Calculated properties

GGA-PBEsol run on PbSi3 (R3m) finished: crystal density = 4.983 g/cm^3, average nearest-neighbor distance ⟨dNN⟩ = 2.426 Å, a = 4.077 Å, c lattice constant = 20.24 Å, mean distance d_avg of the 4 nearest atoms from the Pb site = 2.603 Å
GGA-PBEsol run on RbAlPBr (Cc) finished: average electron effective mass = 0.29 m0